Calculated properties

| compound | symmetry | functional | shear modulus G [GPa] | elastic modulus [GPa] |
|---|---|---|---|---|
| KBa3POTe | I4mm | r2SCAN | 15 | 39 |